DFT results

tetragonal SrNb$_5$O$_8$ (P4/m) by r²SCAN => Sr root mean square displacement (1D RMSD) at 298 K 0.131 Å, Nb root mean square displacement (1D RMSD) at 298 K 0.055 Å, O root mean square displacement (1D RMSD) at 298 K 0.074 Å
Ba3Al2N4 (C2/c) by r²SCAN => Ba root mean square displacement (1D RMSD) at 298 K 0.111 Å, Al root mean square displacement (1D RMSD) at 298 K 0.076 Å, N root mean square displacement (1D RMSD) at 298 K 0.091 Å
trigonal BaHf(PO$_4$)$_2$ (P$\bar{3}$) by r²SCAN => Ba root mean square displacement (1D RMSD) at 298 K 0.112 Å, Hf root mean square displacement (1D RMSD) at 298 K 0.073 Å, P root mean square displacement (1D RMSD) at 298 K 0.076 Å, O root mean square displacement (1D RMSD) at 298 K 0.113 Å
Ga2AlVO6 (C2/c) by r2SCAN+U => Ga root mean square displacement (1D RMSD) at 298 K 0.062 Å, Al root mean square displacement (1D RMSD) at 298 K 0.061 Å, V root mean square displacement (1D RMSD) at 298 K 0.058 Å, O root mean square displacement (1D RMSD) at 298 K 0.069 Å
tetragonal CsRb$_2$PdF$_5$ (P4/mbm) by r²SCAN => Cs root mean square displacement (1D RMSD) at 298 K 0.161 Å, Rb root mean square displacement (1D RMSD) at 298 K 0.130 Å, Pd root mean square displacement (1D RMSD) at 298 K 0.112 Å, F root mean square displacement (1D RMSD) at 298 K 0.167 Å
tetragonal copper manganese arsenide (P4/nmm) by r²SCAN => Mn root mean square displacement (1D RMSD) at 298 K 0.104 Å, Cu root mean square displacement (1D RMSD) at 298 K 0.111 Å, As root mean square displacement (1D RMSD) at 298 K 0.088 Å
Sr2AuF6 (Cmce) by r²SCAN => Sr root mean square displacement (1D RMSD) at 298 K 0.089 Å, Au root mean square displacement (1D RMSD) at 298 K 0.091 Å, F root mean square displacement (1D RMSD) at 298 K 0.120 Å
TiRhSn (Cm) by r²SCAN => Ti root mean square displacement (1D RMSD) at 298 K 0.074 Å, Rh root mean square displacement (1D RMSD) at 298 K 0.070 Å, Sn root mean square displacement (1D RMSD) at 298 K 0.073 Å
CuMnTe4O10 (P42/nbc) by r2SCAN+U => Cu root mean square displacement (1D RMSD) at 298 K 0.100 Å, Mn root mean square displacement (1D RMSD) at 298 K 0.096 Å, Te root mean square displacement (1D RMSD) at 298 K 0.089 Å, O root mean square displacement (1D RMSD) at 298 K 0.111 Å
hexagonal lanthanum monoiodide (LaI) (P6$_3$/mmc) by r2SCAN+rVV10 => La root mean square displacement (1D RMSD) at 298 K 0.089 Å, I root mean square displacement (1D RMSD) at 298 K 0.092 Å
rhombohedral Sr$_6$ScGa(BO$_3$)$_6$ (R$\bar{3}$) by r²SCAN => Sr root mean square displacement (1D RMSD) at 298 K 0.081 Å, Sc root mean square displacement (1D RMSD) at 298 K 0.069 Å, Ga root mean square displacement (1D RMSD) at 298 K 0.067 Å, B root mean square displacement (1D RMSD) at 298 K 0.074 Å, O root mean square displacement (1D RMSD) at 298 K 0.087 Å
hexagonal Sr$_2$Zn$_2$Sb$_2$O (P6$_3$/mmc) by r²SCAN => Sr root mean square displacement (1D RMSD) at 298 K 0.106 Å, Zn root mean square displacement (1D RMSD) at 298 K 0.102 Å, Sb root mean square displacement (1D RMSD) at 298 K 0.094 Å, O root mean square displacement (1D RMSD) at 298 K 0.106 Å